Compound, Case, Functional, Remark, Result
w-ZnO:Ca with Ca at 25% of cation sites, "zero pressure, one Zn36Ca12O48 SQS, single-domain state", HSE, not checked against measurements, "piezoelectric constant e33 1.61 C/m²; piezoelectric constant e31 -0.58 C/m²; piezoelectric constant e15 -0.39 C/m²; piezoelectric constant e31,f of a clamped film -1.68 C/m²"
gaseous SOF⁻, "singlet, anion of: fluorooxosulfur", r2SCAN-D4//ωB97X-D3(BJ), -, electronic energy of the triplet relative to the singlet 0.26 eV
gas-phase dissociation Sn(iPr)(NMe2)2 → Sn(iPr)(NMe2) + NMe2, -, r2SCAN-D4//ωB97X-D3(BJ), not checked against measurements, bond dissociation energy at 0 K 1.11 eV
dissociation of adsorbed Al(N(CH3)2)Cl into adsorbed Al(N(CH3)2) and adsorbed Cl on the Al-terminated Al3Ti(110) surface, -, harmonic transition-state theory on RPBE//rev-vdW-DF2, -, "log10 of the forward rate constant in s⁻¹ (200 °C) 3.6; log10 of the forward rate constant in s⁻¹ (300 °C) 5.2; log10 of the forward rate constant in s⁻¹ (400 °C) 6.3; log10 of the backward rate constant in s⁻¹ (300 °C, per site at unit coverages) 12.9"